When the (100) surface of La2AuCu (Pmn21) (9.3 Å film) is calculated with r2SCAN+rVV10, the calculated band gap is 0.00 eV.
When a (110)-oriented Bi2MgSr2 surface (Cmc2_1, No. 36) (14.1 Å film) is calculated with optPBE-vdW, the calculated band gap is 0.42 eV.
When Y6P5As (C2/m) is calculated with r2SCAN, the D(E) averaged from about 0.4 eV below to about 0.4 eV above E_F is 0.076 states/eV per atom.
We ran MS1 on neutral V_{Sc} in MgNi4Sc (F-43m, No. 216) (24-atom cell, from the pure elements) (remark: doubtful: it includes the strain energy of another functional's geometry) and found that its energy of formation is 3.76 eV.
We ran vdW-DF-cx on neutral V_{Rh} in Rh3Ru (Pm-3m, No. 221) (32-atom cell) and found that its D(E) averaged from about 0.4 eV below to about 0.4 eV above E_F is 1.293 states/eV per atom.
When the (101) surface of Ca2MgCu4 (I4/mcm) (15.0 Å film) is calculated with r2SCAN, the surface formation energy is 0.92 J/m2.
We ran PBEsol on a (100)-oriented InNi2Np2 surface (P4/mbm, No. 127) (3.5 Å film) (remark: not the ground state) and found that its average nearest-neighbour interatomic distance is 2.484 Å, its film thickness t from the outermost nuclear positions is 2.593 Å and its minimum nearest-neighbour distance is 2.360 Å.
We ran r2SCAN on a (010)-oriented MgTe3Zn2 surface (Cc, No. 9) (13.2 Å film) and found that its ionization energy is 5.58 eV.
We ran r2SCAN on Be2Hf (P6/mmm, No. 191) and found that its lattice constant a is 3.780 Å and its c is 3.167 Å. When Be2Hf (P6/mmm) is measured, a = 3.787, c = 3.159 Å (AlB2 type).
When AlIn3O6 (Cm, No. 8) is calculated with r2SCAN, the m_e* is 0.23 mₑ.
When As_{Te} (site 1 of 2) in Te2Ti (P6_3mc, No. 186) (1 in 16) is calculated with rev-vdW-DF2, the D(E) averaged from about 0.4 eV below to about 0.4 eV above E_F is 0.485 states/eV per atom.
When a (001)-oriented Cu6Pt surface (I4/mmm, No. 139) (11.4 Å film) is calculated with HSE06, the D(E) averaged from about 0.2 eV below to about 0.2 eV above E_F is 0.253 states/eV per atom.
We ran SevenNet-0 (machine-learned potential) on BiFeO4 (I4_1md, No. 109) and found that its arithmetic mean of the Voigt and Reuss shear moduli is 51.09 GPa, its VRH Young's modulus is 135.3 GPa, its elastic constant C11 is 236.3 GPa, its elastic constant C12 is 13.84 GPa, its elastic constant C13 is 109.1 GPa and its elastic constant C33 is 255.3 GPa.
We ran LDA on TiCo15Al16 (Fm-3m) and found that its D(E) averaged from about 0.4 eV below to about 0.4 eV above E_F is 0.645 states/eV per atom and its maximum site-projected spin moment is 0.001 μ_B.
We ran HISS+SOC on Al3Au2Sc3Zn (Cm, No. 8) (remark: doubtful: it includes the strain energy of another functional's geometry) and found that its E_mix (ref. Sc3Au2Zn4 and Sc3Au2Al4, both C2/m) is -16.30 meV/atom.
When a (100)-oriented Ni4Sb2Y surface (P4_2/mnm, No. 136) (11.1 Å film) is calculated with optB86b-vdW (remark: doubtful: it includes the strain energy of another functional's geometry), the surface formation energy is 1.43 J/m2.